Simulation summary

When Ca3FeN3 (Cmcm) is calculated with DFT-PBEsol, the DOS near EF (about ±0.4 eV) is 0.459 states/eV per atom, the spin polarisation near the Fermi level is 0.04 %, the shear modulus (VRH average) is 48.21 GPa, the modulus of elasticity (Hill average) is 122.3 GPa, the highest spin magnetic moment among all atomic sites is 1.472 Bohr magnetons and the Poisson's ratio (Voigt–Reuss–Hill average) is 0.268. When a neutral missing gallium atom (v_Ga) in SrCo2Ga2 (I4/mmm, no. 139) (pure-element reservoirs, 25-atom supercell) is calculated with hybrid DFT (HSE06) (remark: doubtful: it includes the strain energy of another functional's geometry), the defect formation energy is -4.55 eV. When the (100) surface plane of AuGa (Pnma, no. 62) (film thickness 9.1 Å) is calculated with DFT (r2SCAN), the E_surf is 0.92 J m-2. We ran DFT-PBEsol on lead substituting for bismuth (Pb_Bi) in FeBi2HfO6 (P21/c, no. 14) (1 in every 8 substituted) and found that its substitution energy E_sub is -0.79 eV. We ran DFT-PBEsol on Ca4Pd2N (I4/mmm, no. 139) and found that its average volume per atom is 22.7 Å³/atom. When Ta substituting for Nb in LiNbO2 (R3m) (1 in 13) is calculated with DFT (r2SCAN), the a is 2.895 Å, the lattice parameter c is 15.91 Å, the doped-site bond distance d_avg, averaged over the 6 nearest neighbours is 2.114 Å and the lattice volume change on a per-atom basis is -0.012 %. When a neutral missing tantalum atom (v_Ta) in TiTaGe (P31m, no. 157) (pure-element reservoirs, 27-atom supercell) is calculated with PET-OMAD-S (machine-learned potential), the defect formation energy is 2.67 eV. We ran DFT (r2SCAN) on Al substituting for Fe in MnFe2Pt (I4/mmm) (1 in 18) (remark: not the ground state) and found that its DOS near EF (about ±0.4 eV) is 0.674 states/eV per atom, its spin polarisation near the Fermi level is -47.43 %, its M_tot per cell is 86.26 Bohr magnetons and its highest spin magnetic moment among all atomic sites is 3.753 Bohr magnetons. When Ga substituting for Al in TaRuCoAl (F-43m) (1 in 8) is calculated with hybrid DFT (HSE06), the substitution energy E_sub is 0.60 eV. When a neutral missing rhodium atom (v_Rh) in La3Rh2In3 (P-1, no. 2) (32 atoms per supercell) is calculated with vdW-DF2, the DOS near EF (about ±0.4 eV) is 0.684 states/eV per atom. When In substituting for Sr in Sr2CrTaO6 (I4/m) (1 in 8) is calculated with DFT (r2SCAN) (remark: not the ground state), the highest spin magnetic moment among all atomic sites is 2.496 Bohr magnetons. When a neutral silver-on-gold antisite defect (Ag_Au) in Au3Ag7Al (P3, no. 143) (33 atoms per supercell) is calculated with DFT (r2SCAN), the average displacement of first-nearest-neighbor atoms away from the defect site is 0.004 Å and the greatest distance moved by any host atom is 0.051 Å. We ran DD-r²SCANH on Cd substituting for Hg (site 2 of 2) in Hg2Mo2O7 (P-1) (1 in 8) and found that its theoretical max. energy gap near EF is 3.539 eV and its theoretical ε(lowest unoccupied) − ε(highest occupied) is 3.539 eV. We ran DFT-PBEsol on a neutral missing gallium atom (v_Ga) in Ti4GaC2 (Cmcm, no. 63) (pure-element reservoirs, 42-atom supercell) and found that its defect formation energy is 2.64 eV. When the (11-20) surface plane of RbEuS2 (R-3m, no. 166) (film thickness 8.3 Å) is calculated with hybrid DFT (HSE06), the theoretical band gap is 1.19 eV. We ran DFT (r2SCAN) on GaB2P3 (P3m1) and found that its theoretical ε(lowest unoccupied) − ε(highest occupied) is 0.061 eV. When In4AlN2As3 (R3m) is calculated with PET-OMat-S (machine-learned potential), the formation energy is -0.06 eV atom⁻¹. When Pd9Au2Ag (P4/mmm) is calculated with N12, the DOS near EF (about ±0.4 eV) is 1.239 states/eV per atom. When iodine substituting for selenium (I_Se) in Th3P4-type La3Se4 (1 in every 16 substituted) is calculated with OFR2, the DOS near EF (about ±0.4 eV) is 0.749 states/eV per atom. We ran DFT (r2SCAN) on the (001) surface plane of Rb2CuCl2Br2 (Cmce, no. 64) (film thickness 3.6 Å) and found that its electron affinity χ is 4.80 eV. When ZrTi2AgN (P4/mmm, no. 123) is calculated with DFT (r2SCAN), the DOS near EF (about ±0.4 eV) is 0.741 states/eV per atom. When the (100) surface plane of Ga2AlSb3 (Cmc21, no. 36) (film thickness 13.0 Å) is calculated with TASK, the VBM depth below vacuum is 4.91 eV. We ran BEEF-vdW on a neutral P vacancy (site 4 of 5) in a sheet of AsP5 (30-atom cell) and found that its M_tot per cell is 1 Bohr magnetons and its highest spin magnetic moment among all atomic sites is 0.285 Bohr magnetons. When the (100) surface plane of LaAg2Al2 (I4/mmm, no. 139) (film thickness 6.7 Å) is calculated with r²SCAN+D4, the work function Φ is 3.68 eV.